{"compound": "(0001) rhombohedral Lu2 S3 surface", "space_group": "#167", "system": "12.0 Å thick film", "method": "PBEsol", "⟨d_NN⟩ [Å]": 2.597, "slab thickness d between the centres of the outermost atoms [Å]": 9.169, "shortest nearest-neighbor distance [Å]": 2.538}
{"compound": "(100) tetragonal Au1 Se2 Tl1 surface", "space_group": "#119", "system": "3.7 Å thick film", "method": "r2SCAN", "⟨d_NN⟩ [Å]": 2.543, "slab thickness d between the centres of the outermost atoms [Å]": 2.143, "shortest nearest-neighbor distance [Å]": 2.372}
{"compound": "HgAg3", "space_group": "Pm-3m", "system": "(111) surface, 9.4 Å film", "method": "LDA", "⟨d_NN⟩ [Å]": 2.857, "slab thickness d between the centres of the outermost atoms [Å]": 7.364, "shortest nearest-neighbor distance [Å]": 2.850}
{"compound": "(110) orthorhombic B2 Fe3 Ni1 surface", "space_group": "#42", "system": "7.2 Å thick film", "method": "PBEsol", "⟨d_NN⟩ [Å]": 2.029, "slab thickness d between the centres of the outermost atoms [Å]": 6.357, "shortest nearest-neighbor distance [Å]": 1.905}
{"compound": "alpha-Sr2VO4", "space_group": "I4/mmm", "system": "(001) surface, 18.9 Å film", "method": "r2SCAN", "⟨d_NN⟩ [Å]": 2.110, "slab thickness d between the centres of the outermost atoms [Å]": 16.68, "shortest nearest-neighbor distance [Å]": 1.900}
{"compound": "(11-20) rhombohedral Ga1 In1 S3 surface", "space_group": "#161", "system": "6.4 Å thick film", "method": "PBEsol", "⟨d_NN⟩ [Å]": 2.351, "slab thickness d between the centres of the outermost atoms [Å]": 5.521, "shortest nearest-neighbor distance [Å]": 2.248}
{"compound": "(010) monoclinic Nb1 O5 V1 surface", "space_group": "#8", "system": "9.2 Å thick film", "method": "PBEsol", "⟨d_NN⟩ [Å]": 1.739, "slab thickness d between the centres of the outermost atoms [Å]": 8.453, "shortest nearest-neighbor distance [Å]": 1.589}
{"compound": "LaOBiS2", "space_group": "P4/nmm", "system": "sheet, 2 layers", "method": "PBE+D3(BJ)", "⟨d_NN⟩ [Å]": 2.517, "thickness t measured between outermost atomic centres [Å]": 24.86, "average spacing between neighboring layers [Å]": 13.93}